Computed values

Mo(s) formation from MoO2Br2(g) and 3 CH3CH(CH3)OH(g) with 3 CH3C(CH3)O(g), 2 HBr(g) and 2 H2O(g) as by-products was studied in ωB97M(2) with measured sublimation enthalpies (remark: the same calculation in ωB97M-V missed its lab check), where its Δ_rH(298 K) equals 1.83 eV.